clean (0001) surface of ruthenium, reaction Hf(NMe2)4 → Hf(NMe2)3* + NMe2* (Hf(NMe2)4 = tetrakis(dimethylamido)hafnium) at a full inhibitor layer of 3-hexyne (bound by hexyne → C6H9* + ½ H2; 3.2 per nm²), supercell area 1.57 nm², p$_{gas}$ = 10 Pa by transition-state theory on rev-vdW-DF2//r2SCAN+rVV10 (remark: not checked against measurements; from a constrained structure, not a true saddle; the final products' energy is unknown; with estimated vibrations) => log10 of the net rate per site in s⁻¹, ignoring competing reactions (150 °C) -40.4, log10 of the net rate per site in s⁻¹, ignoring competing reactions (250 °C) -34.0, log10 of the net rate per site in s⁻¹, ignoring competing reactions (350 °C) -29.6
amorphous SiO$_2$ surface bearing 4.1 OH groups per nm², reaction O-H* + Hf(NO3)4 → O-Hf(NO3)3* + HNO3 at a full inhibitor layer of acetic acid (bound by AcOH + OH* → C2H3O2* + H2O; 3.4 per nm²), supercell area 1.45 nm², p$_{gas}$ = 10 Pa by transition-state theory on HSE06-D3(BJ)//r2SCAN+rVV10 (remark: not checked against measurements; one patch of a glass that a learned potential made; the slab has a lower form; with estimated vibrations) => log10 of the net rate per site in s⁻¹, ignoring competing reactions (150 °C) -9.4, log10 of the net rate per site in s⁻¹, ignoring competing reactions (250 °C) -8.3, log10 of the net rate per site in s⁻¹, ignoring competing reactions (350 °C) -7.6
amorphous HfO$_2$ surface bearing 6.7 OH groups per nm², reaction O-H* + MoO2Cl2 → O-MoO2Cl* + HCl at a full inhibitor layer of acetylacetone (enol) (bound by Hacac + OH* → C5H7O2* + H2O; 3.3 per nm²), less one molecule per cell,, supercell area 1.19 nm², p$_{gas}$ = 10 Pa by transition-state theory on HSE06-D3(BJ)//r2SCAN+rVV10 (remark: not checked against measurements; from a constrained structure, not a true saddle; one patch of a glass that a learned potential made; the products lie above the transition state; with estimated vibrations) => log10 of the net rate per site in s⁻¹, ignoring competing reactions (250 °C) 4.2, log10 of the net rate per site in s⁻¹, ignoring competing reactions (400 °C) 4.2, log10 of the net rate per site in s⁻¹, ignoring competing reactions (550 °C) 4.1
amorphous Si$_3$N$_4$ with 4.3 NH$_2$ and 4.3 NH per 100 Å² of surface, reaction N-H* + MoOF4 → N-MoOF3* + HF at a full inhibitor layer of acetylacetone (enol) (bound by Hacac + NH2* → C5H7O2* + NH3; 3.4 per nm²), supercell area 1.16 nm², p$_{gas}$ = 10 Pa by transition-state theory on r2SCAN+rVV10 (remark: not checked against measurements; from a constrained structure, not a true saddle; its edge-sharing tetrahedra may be unusually reactive; one patch of a glass that a learned potential made; the slab has a lower form; with estimated vibrations) => log10 of the net rate per site in s⁻¹, ignoring competing reactions (250 °C) -4.6, log10 of the net rate per site in s⁻¹, ignoring competing reactions (400 °C) -3.1, log10 of the net rate per site in s⁻¹, ignoring competing reactions (550 °C) -2.3
clean (110) surface of molybdenum, reaction C5H13O2Si* + H2O → C5H14O2Si + OH* at a full inhibitor layer of trimethoxy(propyl)silane (bound by Si(nPr)(OMe)3 → SiC5H13O2* + CH2O* + ½ H2; 2.0 per nm²), supercell area 1.54 nm², p$_{gas}$ = 10 Pa by transition-state theory on rev-vdW-DF2//r2SCAN+rVV10 (remark: r2SCAN+rVV10 missed its lab check on layers' densities and losses; other bonds change too; the loss may only thin the layer; the saddle may be that of another motion) => log10 of the net rate per site in s⁻¹, ignoring competing reactions (150 °C) -7.2, log10 of the net rate per site in s⁻¹, ignoring competing reactions (250 °C) -3.2, log10 of the net rate per site in s⁻¹, ignoring competing reactions (350 °C) -0.6, log10 of the net rate per site in s⁻¹, ignoring competing reactions (450 °C) 1.0
clean (110) surface of tungsten, reaction [CH3O3S]* + HfCp(NMe2)3 → NMe2* + [CH3O3S]Hf(C5H5)(NMe2)2* (HfCp(NMe2)3 = (cyclopentadienyl)tris(dimethylamido)hafnium) at a full inhibitor layer of methanesulfonic acid (bound by MeSO3H → CH3SO3* + ½ H2; 6.1 per nm²), supercell area 1.48 nm², p$_{gas}$ = 10 Pa by transition-state theory on optB88-vdW//r2SCAN+rVV10 (remark: not checked against measurements; from a constrained structure, not a true saddle; the final products' energy is unknown; with estimated vibrations) => log10 of the net rate per site in s⁻¹, ignoring competing reactions (150 °C) -105.0, log10 of the net rate per site in s⁻¹, ignoring competing reactions (250 °C) -86.3, log10 of the net rate per site in s⁻¹, ignoring competing reactions (350 °C) -73.6
clean (111) surface of copper, reaction Si(nBu)(OH)3 → C4H11O3Si* + H* (by C-H scission; Si(nBu)(OH)3 = butyltrihydroxysilane), supercell area 0.88 nm², p$_{gas}$ = 10 Pa by transition-state theory on rev-vdW-DF2//r2SCAN+rVV10 (remark: this method missed its lab check on sticking probabilities; assumes that the H is carried off; crowded by its periodic images; with estimated vibrations) => log10 of the net rate per site in s⁻¹, ignoring competing reactions (150 °C) -8.3, log10 of the net rate per site in s⁻¹, ignoring competing reactions (250 °C) -7.0, log10 of the net rate per site in s⁻¹, ignoring competing reactions (350 °C) -6.2, log10 of the net rate per site in s⁻¹, ignoring competing reactions (450 °C) -5.5
amorphous Al2O3 with 7.2 OH per nm², reaction ethanedithiol → C2H5S2* + H* (by S-H scission; ethanedithiol = 1,2-ethanedithiol), 1.11 nm² cell, gas at 10 Pa by transition-state theory on r2SCAN+rVV10 (remark: this method missed its lab check on sticking probabilities; one patch of a glass that a learned potential made; the product can fall back, so it assumes a further step that takes 1 s; the slab has a lower form; with estimated vibrations) => log10 of the net rate per site in s⁻¹, ignoring competing reactions (150 °C) -6.4, log10 of the net rate per site in s⁻¹, ignoring competing reactions (250 °C) -8.1, log10 of the net rate per site in s⁻¹, ignoring competing reactions (350 °C) -9.3, log10 of the net rate per site in s⁻¹, ignoring competing reactions (450 °C) -10.2